[PBEsol on r2SCAN+rVV10 geometries] a shorted capacitor of polar (Pca21) ZrO2 (001) between Ti-ended TiN(111) electrodes, 8 cation planes thick, rock-salt TiN strained to fit the film, abrupt single-domain model, polarization counted from cubic fluorite, with 1 O added for each outermost cation at its top interface, polarized away from the top interface (remark: not checked against measurements; includes any change in the interface's reconstruction): energy change from the stoichiometric interface (relative to O2 at 0 K, uncorrected) = -4.88 eV per O added
[spin-polarized r2SCAN+rVV10 on geometries relaxed without spin] shorted FeCAP made of (001)-oriented Pca21 Hf0.5Zr0.5O2 and (100)-oriented, oxygen-terminated IrO2 electrodes, 8 cation planes thick, ordered alloy, rutile IrO2 strained to fit the film, abrupt single-domain model, polarization counted from cubic fluorite, with 1 O added for each outermost cation at its top interface, polarized away from the top interface (remark: not checked against measurements; the film became distorted at an interface; the reference film became distorted at an interface; includes any change in the interface's reconstruction): energy change from the stoichiometric interface (relative to O2 at 0 K, uncorrected) = 0.58 eV per O added